compound & symmetry & case & functional & remark & defect formation energy [eV] \\
\hline
pyrochlore Y₂Mn₂O₇ & - & neutral Mn vacancy, 44-atom cell, chemical potentials of the pure elements & vdW-DF-cx & doubtful: it includes the strain energy of another functional's geometry & 9.8 \\
WMoSe₃Te & P3m1, No. 156 & neutral Se-on-Te antisite (next to 3 W), 36-atom cell, chemical potentials of the pure elements & rSCAN & doubtful: it includes the strain energy of another functional's geometry & -1.0 \\
GeSi₁₁ & P3m1, No. 156 & neutral Si-on-Ge antisite, supercell of 48 atoms, under silicon-rich conditions & PBE & doubtful: it includes the strain energy of another functional's geometry & 0.3 \\
Pd₆GeSi₂ & P3, No. 143 & neutral N in an interstitial position, 27-atom cell, chemical potentials of the pure elements & SCAN & doubtful: it includes the strain energy of another functional's geometry & 2.0 \\
intermetallic Sn₃In & Pm3̄m, No. 221 & neutral Sn vacancy, supercell of 32 atoms, under indium-rich conditions & PET-OMAD-S (machine-learned potential) & - & 0.5 \\
Ge & R3̄m, No. 166 & neutral H in an interstitial position, 32-atom supercell at +2% equibiaxial strain parallel to (111), pure elements as reservoirs & optB86b-vdW & doubtful: it includes the strain energy of another functional's geometry & 1.2 \\
Ga₃PAsSb & P3m1, No. 156 & neutral P-on-As antisite, 24-atom cell, chemical potentials of the pure elements & SevenNet-0 (machine-learned potential) & - & -0.1 \\
SnGe3Te4 & Cm & neutral Te vacancy (site 2 of 3), 24-atom cell, from the pure elements & PBEsol & - & 1.8 \\
tin germanide SnGe₃ & P4̄m2, No. 115 & neutral Sn-on-Ge antisite (next to 4 Ge), supercell of 32 atoms, under germanium-rich conditions & PET-OMAD-S (machine-learned potential) & - & -0.1 \\
rhombohedral MoS₂ & - & neutral Mo vacancy, (0001) biaxial strain ε = -1%, 36-atom cell, Mo-rich limit & LDA & doubtful: it includes the strain energy of another functional's geometry & 7.5 \\
intermetallic CuAuSn & I4/mmm, No. 139 & neutral Au vacancy, 30-atom cell, chemical potentials of the pure elements & LDA & doubtful: it includes the strain energy of another functional's geometry & 1.2 \\
RuNiSi2 & Pmn21 & neutral Ru vacancy, 32-atom cell, from the pure elements & PBE & - & 2.7 \\
Nb₂Mo₂Ge₃Si₅ & Amm2, No. 38 & neutral Si vacancy (next to 1 Ge, 3 Mo, 2 Nb and 4 Si), 36-atom cell, chemical potentials of the pure elements & LDA & doubtful: it includes the strain energy of another functional's geometry & 3.4 \\
intermetallic CoAgAl₂ & P4/mmm, No. 123 & neutral Co-on-Ag antisite, biaxially strained by -2.4% in the (001) plane (ordered-cell indices), supercell of 32 atoms, chemical potentials of the pure elements & MACE-MPA-0 (machine-learned potential) & - & -0.1 \\
m-HfO₂ & - & neutral O vacancy (4-fold site), supercell of 24 atoms, under hafnium-rich conditions & PET-MAD-S 1.6 (machine-learned potential) & - & 1.6 \\
mercury zinc sulfide HgZnS₂ & R3m, No. 160 & neutral S vacancy (next to 3 Hg and 1 Zn), 28-atom cell, chemical potentials of the pure elements & PBEsol & - & 0.8 \\
strontium copper oxide Sr₂CuO₃ & Immm, No. 71 & neutral Sr-on-Cu antisite, 30-atom cell, chemical potentials of the pure elements & PBE & - & -1.0 \\
Al7As4Sb3 & R3m & neutral As interstitial, 42-atom cell, from the pure elements & PBE+D3(BJ) & doubtful: it includes the strain energy of another functional's geometry & 2.7 \\
titanium niobium silicide TiNbSi₄ & Amm2, No. 38 & neutral Nb-on-Ti antisite, 30-atom cell, chemical potentials of the pure elements & PET-OMAD-S (machine-learned potential) & - & 0.5 \\
CdHfO3 & Cm & neutral O vacancy (site 3 of 6), 30-atom cell, from the pure elements & PBE & - & 4.1 \\
gallium aluminum indium oxide Ga₂AlInO₆ & R3, No. 146 & neutral Ga vacancy (site 2 of 2), 40-atom cell, chemical potentials of the pure elements & WC & doubtful: it includes the strain energy of another functional's geometry & 9.4 \\
CdZn₂S₂Se & Imm2, No. 44 & neutral Zn-on-Cd antisite, 30-atom cell, chemical potentials of the pure elements & PBEsol & - & -0.3 \\
Sn2Si3C5 & Cm & neutral Si-on-Sn antisite (site 1 of 2), 30-atom cell, from the pure elements & r2SCAN & doubtful: it includes the strain energy of another functional's geometry & -1.9 \\
rock-salt CdS & Fm-3m & neutral S vacancy, 32-atom cell, S-rich & PET-OMat-S (machine-learned potential) & - & 2.1 \\
cubic PdSe₂ & - & neutral Pd vacancy, supercell of 24 atoms, under selenium-rich conditions & PBEsol & doubtful: it includes the strain energy of another functional's geometry & 0.1 \\
tin silicide Sn₃Si₅ & P1, No. 1 & neutral Si vacancy (site 1 of 5), supercell of 32 atoms, under silicon-rich conditions & PBEsol & - & 0.2 \\
In4Ga3As7 & Cm & neutral As vacancy (site 4 of 7), 42-atom cell, from the pure elements & LDA & doubtful: it includes the strain energy of another functional's geometry & 2.9 \\
Na₃ClI₂ & P3̄m1, No. 164 & neutral Na interstitial, 24-atom cell, chemical potentials of the pure elements & PBE & - & 1.9 \\
indium aluminum oxide In₃AlO₆ & R3, No. 146 & neutral In vacancy (site 3 of 3), 40-atom cell, chemical potentials of the pure elements & optB88-vdW & doubtful: it includes the strain energy of another functional's geometry & 7.8 \\
intermetallic Cu₃CdAl₈ & Cmmm, No. 65 & neutral Al vacancy (next to 6 Al, 1 Cd and 3 Cu), 24-atom cell, chemical potentials of the pure elements & PBE & doubtful: it includes the strain energy of another functional's geometry & 0.5 \\
sodium aluminum phosphide Na₃AlP₂ & C2/c, No. 15 & neutral Na vacancy (6-fold site), 24-atom cell, chemical potentials of the pure elements & PBE & doubtful: it includes the strain energy of another functional's geometry & 1.7 \\
zirconium titanium oxide ZrTiO₄ & I4̄m2, No. 119 & neutral Zr-on-Ti antisite, 30-atom supercell at -1% equibiaxial strain parallel to (001), pure elements as reservoirs & PBE & doubtful: it includes the strain energy of another functional's geometry & -0.8 \\